| Compound | Case | Method | Remark | Result |
|---|---|---|---|---|
| free-standing (011) slab of monoclinic (P21/c) Hf0.5Zr0.5O2 with 8 cation layers | Hf/Zr alternating plane by plane, ε_xx = ε_yy = +3%, unpassivated | r2SCAN+rVV10 | not checked against measurements | layer-averaged cation Bader charge (cation layer 7, numbered from the side with the higher vacuum level) 2.66 e; layer-averaged cation Bader charge (cation layer 8, numbered from the side with the higher vacuum level) 2.59 e |
| substrate-free HfO2 film with a thickness of 8 cation layers, cut parallel to the (101) plane of the polar Pca21 crystal | polar axis along c, 1×2 cell, F⁻ adsorption on the positive face and F-for-O substitution on the negative face, 1 of each per 73 Å² cell | r2SCAN+rVV10 | not checked against measurements | average Bader charge on the cations of cation plane 7, counting from the surface with positive polarization charge 2.66 e; average Bader charge on the cations of cation plane 8, counting from the surface with positive polarization charge 2.61 e |
| t-ZrO2 (100) slab in vacuum (P42/nmc, 16 cation layers) | pristine surface, indexed using lattice parameters 3.6, 3.6 and 5.2 Å | r2SCAN+rVV10 | not checked against measurements | ⟨q_Bader⟩ of cations in cation layer 7 (surface layer = 1, average of both faces) 2.69 e; ⟨q_Bader⟩ of cations in cation layer 8 (surface layer = 1, average of both faces) 2.69 e |
| free-standing rock-salt (Fm-3m) MgO(110) slab with 10 cation layers | 2×2 supercell, 2 × (NH substituted for O) per 50 Å² cell on each surface | r2SCAN+rVV10 | not checked against measurements; sensitive to the arrangement of H | layer-averaged cation Bader charge (cation layer 7, numbered from the side with the higher vacuum level) 1.67 e; layer-averaged cation Bader charge (cation layer 8, numbered from the side with the higher vacuum level) 1.67 e; layer-averaged cation Bader charge (cation layer 9, numbered from the side with the higher vacuum level) 1.66 e; layer-averaged cation Bader charge (cation layer 10, numbered from the side with the higher vacuum level) 1.63 e |
| free-standing (110) film of 14 cation layers cut from zinc blende (F-43m) ZnO | pristine surface, indexed using lattice parameters 4.5, 4.5 and 4.5 Å | r2SCAN+rVV10 | not checked against measurements | ⟨q_Bader⟩ of cations in cation layer 7 (surface layer = 1, average of both faces) 1.26 e |
| freestanding (11-20)-oriented film of wurtzite GaN (P63mc, 10 cation layers thick) | 29 Å² surface cell, 3 H2O added to each of the top and bottom faces | r2SCAN+rVV10 | not checked against measurements; some molecules are loosely bound and turn easily; sensitive to the arrangement of H | layer-averaged cation Bader charge (cation layer 7, numbered from the side with the higher vacuum level) 1.62 e; layer-averaged cation Bader charge (cation layer 8, numbered from the side with the higher vacuum level) 1.62 e; layer-averaged cation Bader charge (cation layer 9, numbered from the side with the higher vacuum level) 1.66 e; layer-averaged cation Bader charge (cation layer 10, numbered from the side with the higher vacuum level) 1.78 e |